First-principles data

## O4Ru in C2/c, No. 15
r2SCAN+rVV10 results
calculated minimum vertical gap between the valence and conduction bands: 2.69 eV

## BaMn2(PO4)2 in R-3
r2SCAN+U results
calculated minimum vertical gap between the valence and conduction bands: 4.81 eV

## c-Na3PSe4
DFT-r2SCAN results
calculated minimum vertical gap between the valence and conduction bands: 1.53 eV

## Cs2CaF4 in I4/mmm
DFT-r2SCAN results
calculated minimum vertical gap between the valence and conduction bands: 7.16 eV

## AsBaCaMgSb in Cmc2_1, No. 36
r2SCAN+rVV10 results
calculated minimum vertical gap between the valence and conduction bands: 1.16 eV
calculated E_gap with SO coupling: 0.80 eV

## cotunnite-type Cl2Sn in Pnma, No. 62
r2SCAN+rVV10 results
calculated minimum vertical gap between the valence and conduction bands: 3.60 eV
calculated E_gap with SO coupling: 3.31 eV
measured: band gap 3.9 eV

## H6Li4Ru in R-3c, No. 167
DFT-r2SCAN results
calculated minimum vertical gap between the valence and conduction bands: 2.83 eV

## Cu2P7 in C2/m, No. 12
DFT-r2SCAN results
calculated minimum vertical gap between the valence and conduction bands: 0.80 eV

## GeMoO4 in I4_1md, No. 109
r2SCAN+U results
calculated minimum vertical gap between the valence and conduction bands: 0.99 eV

## GaN5Sr6 in P6_3/mcm, No. 193
DFT-r2SCAN results
calculated minimum vertical gap between the valence and conduction bands: 0.53 eV

## CaO3Zr in R-3, No. 148
DFT-r2SCAN results
calculated minimum vertical gap between the valence and conduction bands: 5.43 eV

## PbBiO(AsO4) in C2/m
DFT-r2SCAN results
calculated minimum vertical gap between the valence and conduction bands: 3.02 eV
calculated E_gap with SO coupling: 2.77 eV

## NaTa3O8 in Ibam
DFT-r2SCAN results
calculated minimum vertical gap between the valence and conduction bands: 3.38 eV
calculated E_gap with SO coupling: 3.21 eV

## F4InV in C2/c, No. 15
r2SCAN+U results
calculated minimum vertical gap between the valence and conduction bands: 1.10 eV

## Ag2AlBr5 in C2/c
r2SCAN+rVV10 results
calculated minimum vertical gap between the valence and conduction bands: 2.07 eV

## F6GaInV in P312, No. 149
r2SCAN+U results
calculated minimum vertical gap between the valence and conduction bands: 2.24 eV

## O3PbZr in Imma, No. 74
DFT-r2SCAN results
calculated minimum vertical gap between the valence and conduction bands: 2.70 eV
calculated E_gap with SO coupling: 2.25 eV

## BiCCaFO4 in Pcca, No. 54
DFT-r2SCAN results
calculated minimum vertical gap between the valence and conduction bands: 2.99 eV
calculated E_gap with SO coupling: 2.57 eV

## LiVSi2O6 in C2/c
r2SCAN+U results
calculated minimum vertical gap between the valence and conduction bands: 1.85 eV

## Ag2MgMnO4 in P2/m, No. 10
r2SCAN+U results
calculated minimum vertical gap between the valence and conduction bands: 1.29 eV

## Ag2O7P2 in C2/c, No. 15
DFT-r2SCAN results
calculated minimum vertical gap between the valence and conduction bands: 0.67 eV

## Ba2F18Zn7 in P-1, No. 2
DFT-r2SCAN results
calculated minimum vertical gap between the valence and conduction bands: 5.01 eV

## Ti4V2O9 in Cc
r2SCAN+U results
calculated minimum vertical gap between the valence and conduction bands: 0.95 eV

## Mn(NO3)2 in Pa-3
r2SCAN+U results
calculated minimum vertical gap between the valence and conduction bands: 3.13 eV

## double perovskite HfLa2MgO6
DFT-r2SCAN results
calculated minimum vertical gap between the valence and conduction bands: 5.00 eV
calculated E_gap with SO coupling: 4.99 eV

## AgF6P in Fm-3m, No. 225
DFT-r2SCAN results
calculated minimum vertical gap between the valence and conduction bands: 3.90 eV

## AsCoS in P2_13, No. 198
DFT-r2SCAN results
calculated minimum vertical gap between the valence and conduction bands: 1.41 eV

## AgGeRhS4 in Imma, No. 74
DFT-r2SCAN results
calculated minimum vertical gap between the valence and conduction bands: 1.05 eV

## NaPRb2 in P6_3/mmc, No. 194
r2SCAN+rVV10 results
calculated minimum vertical gap between the valence and conduction bands: 0.65 eV

## Lu2O4Sr in Cmcm, No. 63
DFT-r2SCAN results
calculated minimum vertical gap between the valence and conduction bands: 3.57 eV

## Cs3F6Y in I4/mmm, No. 139
DFT-r2SCAN results
calculated minimum vertical gap between the valence and conduction bands: 6.09 eV

## EuCuSeF in P4/nmm
DFT-r2SCAN results
calculated minimum vertical gap between the valence and conduction bands: 0.33 eV